Computed values

* Ga7NSb6 (I-4m2), on the lattice of Ga7NAs6: hybrid DFT (HSE06) calculated VBM–CBM gap 0.0 eV
* Ti5Pd (Cmmm): DFT (LDA) (remark: doubtful: it includes the strain energy of another functional's geometry) formation enthalpy -0.2 eV/atom
* ordered GaP0.8Sb0.2 (Imm2): r2SCAN+D4 V/N 21 A^3/atom
* HgBe4S5 (I-4m2): vdW-DF-cx calculated VBM–CBM gap 2.0 eV
* Ga3N7Sc4 (R-3m): PET-OMat-S (machine-learned potential) formation enthalpy -1.1 eV/atom
* Hf2Sn (Cmmm), +2% biaxial strain in the (100) plane, other dimensions held: DFT (r2SCAN) (remark: without LO-TO splitting) highest phonon wavenumber at q = 0 (without LO–TO splitting) 165 cm^-1
* Nb3W5 (P-4m2), on the lattice of W5Mo3: DFT-PBEsol electron-phonon resistivity at 300 K 40 μΩ cm
* SrAuGa3 (I4mm): DFT-PBEsol compression modulus 69 GPa